[PBEsol] D022 NbPd3 (I4/mmm), Ti substituting for Pd (site 2 of 2), 1 in 27: ΔE_sub = 0.71 eV
[PBEsol] orthorhombic CaGe2O5, K_Ca center, sublattice concentration 1/4: ΔE_sub = 6.10 eV
[HSE06] La2ZnO4 (P-1), S_O center (site 4 of 4), sublattice concentration 1/16: ΔE_sub = 1.63 eV
[PBEsol] VIr3 (Pm-3m), Cd_V center, sublattice concentration 1/8: ΔE_sub = 2.61 eV
[HSE06] stannite Cu2HgSnSe4, Pt_Sn center, sublattice concentration 1/4 (remark: doubtful: it includes the strain energy of another functional's geometry): ΔE_sub = 2.31 eV
[r2SCAN+D3(BJ)-ATM] B1 aluminium nitride, Mo_Al center, sublattice concentration 1/27: ΔE_sub = 4.40 eV
[MACE-MPA-0 (machine-learned potential)] YbZn11 (I4_1/amd), Cd_Zn center (site 1 of 3), sublattice concentration 1/22: ΔE_sub = 0.07 eV
[PBEsol] BeGePAs (I2_12_12_1), C_P center, sublattice concentration 1/16 (remark: doubtful): ΔE_sub = 2.35 eV
[PET-OMat-S (machine-learned potential)] hafnium triselenide (HfSe3) (P2_1/m), Ge_Se center (site 1 of 3), sublattice concentration 1/24 (remark: doubtful: it includes the strain energy of another functional's geometry): ΔE_sub = 1.64 eV
[r2SCAN] Ta5S8, Mo_Ta center (site 1 of 3) in a sheet, sublattice concentration 1/10: ΔE_sub = 0.60 eV
[HSE06] Ga4AlPSb4 (R3m), Cd substituting for Ga (site 3 of 4), 1 in 12: ΔE_sub = 0.96 eV
[GAM] PdCu2In (P4/mmm), Co_Cu center, sublattice concentration 1/16: ΔE_sub = 0.67 eV